First-principles data

Task: estimate the r²SCAN result for fluorine incorporated on the oxygen sublattice in anti-CdI2-type Ti2O (site fraction 1/9).
Answer: a 2.955 Å, c-axis lattice parameter 4.844 Å, average distance from the dopant site to its 6 nearest neighbors 2.225 Å and relative change in volume per atom 0.853 %

Q: What does LDA give for the neutral zinc vacancy (site 1 of 2) in ordered Cd0.6Zn0.4S0.2Se0.8 in Cm (pure-element reservoirs, 30-atom supercell) (remark: doubtful: it includes the strain energy of another functional's geometry)?
A: The formation energy is 3.4 eV.

Q: What does PBEsol+DMFT give for a (100)-cut slab of Ba2TiSe4 (≈7-Å-thick layer with the outermost Se substituted by S, indices in the ordered crystal's lattice basis)?
A: The maximum dynamically screened moment of a d shell in the paramagnetic state is 0.028 μ_B and the max. instantaneous d moment is 1.485 μ_B.

Q: What does HSE06 give for tungsten incorporated on the niobium sublattice in SrNbIr2Al in I-4m2 (site fraction 1/5)?
A: The DOS near EF (about ±0.4 eV) is 0.635 states/eV per atom.

Q: What does rVV10 give for a two-dimensional crystal of HfZrVS6 in Cm (2-layer-thick film)?
A: The net spin moment is 0.1 μB/atom.

Task: estimate the r²SCAN result for mercury incorporated on the zinc sublattice (site 3 of 3) in Ba4PdZn3 in Pmm2 (site fraction 1/12).
Answer: DOS near EF (about ±0.4 eV) 0.818 states/eV per atom

Q: What does MS-PBEl give for the Mg2LaAu4Zn(10-10) surface in R-3m (film 6.5 angstroms in thickness) (remark: doubtful: it includes the strain energy of another functional's geometry)?
A: The surface energy γ is 1.0 J/m^2.

Task: estimate the GGA-PBEsol result for the Hf4InC2As(11-20) surface in P-6m2 (film 5.0 angstroms in thickness).
Answer: computed VBM–CBM gap 0.0 eV

Q: What does r²SCAN+rVV10 give for CrMnAl2 in P4mm?
A: The DOS near EF (about ±0.2 eV) is 0.357 states/eV per atom and the mean Fermi speed is 3.044 10⁵ m/s.

Q: What does HSE06 give for phosphorus incorporated on the oxygen sublattice in SrRu2O6 in P-31m (site fraction 1/18)?
A: The computed occupied-unoccupied gap is 0.000 eV.

Task: estimate the r²SCAN result for neutral iridium on the zinc site in Sr2IrZn in R3m (28 atoms per supercell).
Answer: DOS near EF (about ±0.4 eV) 0.597 states/eV per atom

Task: estimate the HSE12s result for Sr8MgIn2 in Immm.
Answer: DOS near EF (about ±0.4 eV) 0.715 states/eV per atom

Task: estimate the HSE06 result for rubidium incorporated on the potassium sublattice in KAuH3 in I4/mmm (site fraction 1/8).
Answer: computed maximum gap around the Fermi energy 2.501 eV and computed occupied-unoccupied gap 2.501 eV

Task: estimate the MACE-MPA-0 (machine-learned potential) result for Pb substituting for Ge (site 1 of 2) in Fe2AlGe in Pm-3m (1 in 8).
Answer: substitution energy E_sub 3.3 eV

Q: What does LDA give for a neutral Si-on-Ge antisite (site 6 of 7) in Sn8Ge7Si in P3m1 (48-atom cell) (remark: doubtful)?
A: The DOS near EF (about ±0.4 eV) is 0.150 states/eV per atom.

Task: estimate the SevenNet-0 (machine-learned potential) result for Fe4Pt3Ni in C2/m.
Answer: K0 101 GPa

Task: estimate the OFR2 result for ordered W1.5Mo1.5CrN4 in P3m1.
Answer: DOS near EF (about ±0.4 eV) 0.510 states/eV per atom

Q: What does WC give for the CaAg2In(10-10) surface in P63/mmc (film 12.3 angstroms in thickness)?
A: The WF is 2.9 eV.

Q: What does r²SCAN give for Ni substituting for Co in Ru3CoAl4 in P4/mmm (1 in 4)?
A: The DOS near EF (about ±0.4 eV) is 0.637 states/eV per atom.

Task: estimate the PBEsol+DMFT result for the neutral zirconium vacancy (14-fold site) in Zr3Mn2Au in P4/mmm (24 atoms per supercell).
Answer: maximum dynamically screened moment of a d shell in the paramagnetic state 1.772 μ_B and max. instantaneous d moment 2.582 μ_B

Q: What does rVV10 give for As substituting for Se in NbSeI3 in C2/c (1 in 8) (remark: doubtful: it relaxed to a cell whose proportions differ from the given one's by over 8%)?
A: The total magnetic moment per cell is 1 μ_B and the max. atomic spin moment ms is 0.315 μ_B.

Task: estimate the r²SCAN result for In2CuMnS4 in I-42m.
Answer: DOS near EF (about ±0.4 eV) 0.345 states/eV per atom, spin polarisation near the Fermi level -42.66 % and max. atomic spin moment ms 4.206 μ_B

Task: estimate the r²SCAN result for Ca2ScSbO6 in Fm-3m.
Answer: conduction-band effective mass 0.40 m0

Q: What does HSEsol give for 1T-HfTe2 in P-3m1?
A: The DOS near EF (about ±0.4 eV) is 0.138 states/eV per atom.